Formula; Symmetry; Functional; Result
hexagonal WMgN2; P6_3/mmc, no. 194; DFT-HSE06; "calculated least direct gap 2.41 eV; calculated band gap with spin-orbit coupling 1.57 eV"
LiBaZnInF6; F-43m; DFT-HSE06; calculated least direct gap 5.04 eV